DFT results

Formula, Case, Theory, Remark, Bader charge of Ru (ground state) [e], "Bader charge of Ru (with the core hole, counting its charge) [e]"
O(2×2)/Ru(0001) surface with hcp-site O at 1/4 ML coverage, "surface Ru atom (bonded to O and 9 Ru, and to F of the adsorbate; 1.2 Å below the adsorbate-free surface's top heavy atom; one of 3 alike) beside reacted NF3 (split into FN (on Ru) and 2 × F (on Ru)), adsorption density 0.99 nm⁻²", r²SCAN on r²SCAN+rVV10 geometries, other products may be lower, 0.39, 0.07